First-principles data

Al6Cu2Ni in Immm, No. 71 by r2SCAN => avg. Bader vol. (Ni) 29.7 Å³, avg. Bader vol. (Cu) 27.6 Å³, avg. Bader vol. (Al) 9.1 Å³
Ca3Cu3Ga in C2/m by r2SCAN => avg. Bader vol. (Ca) 15.7 Å³, avg. Bader vol. (Cu) 27.8 Å³, avg. Bader vol. (Ga) 23.0 Å³
Ir2Lu2O7 pyrochlore by r2SCAN => avg. Bader vol. (Lu) 11.6 Å³, avg. Bader vol. (Ir) 12.6 Å³, avg. Bader vol. (O) 11.3 Å³
Zn4AgPd in F-43m, No. 216 by r2SCAN => avg. Bader vol. (Pd) 18.6 Å³, avg. Bader vol. (Ag) 17.3 Å³, avg. Bader vol. (Zn) 12.6 Å³
In4Pd in P4/mmm, No. 123 by r2SCAN => avg. Bader vol. (Pd) 21.6 Å³, avg. Bader vol. (In) 25.5 Å³
Mo2InBi3O12 in C2/c, No. 15 by r2SCAN => avg. Bader vol. (Bi) 17.8 Å³, avg. Bader vol. (In) 12.4 Å³, avg. Bader vol. (Mo) 10.1 Å³, avg. Bader vol. (O) 14.3 Å³
Ga2NiPr in Cmmm, No. 65 by r2SCAN => avg. Bader vol. (Pr) 21.1 Å³, avg. Bader vol. (Ni) 15.9 Å³, avg. Bader vol. (Ga) 19.9 Å³
CrRuRh4 in C2/m by r2SCAN => avg. Bader vol. (Cr) 9.6 Å³, avg. Bader vol. (Ru) 14.1 Å³, avg. Bader vol. (Rh) 14.5 Å³
ZnAuSc in P-6m2, No. 187 by r2SCAN => avg. Bader vol. (Sc) 11.4 Å³, avg. Bader vol. (Au) 25.8 Å³, avg. Bader vol. (Zn) 16.7 Å³
TlSrAlF6 in Imma by r2SCAN => avg. Bader vol. (Tl) 31.3 Å³, avg. Bader vol. (Sr) 16.6 Å³, avg. Bader vol. (Al) 3.0 Å³, avg. Bader vol. (F) 15.2 Å³
In3Te2Se in I4/mmm by r2SCAN+rVV10 => avg. Bader vol. (In) 22.3 Å³, avg. Bader vol. (Te) 35.4 Å³, avg. Bader vol. (Se) 30.8 Å³
C7H6N6O2 in P-1 by r2SCAN+rVV10 => avg. Bader vol. (C) 9.6 Å³, avg. Bader vol. (H) 4.7 Å³, avg. Bader vol. (O) 15.8 Å³, avg. Bader vol. (N) 12.2 Å³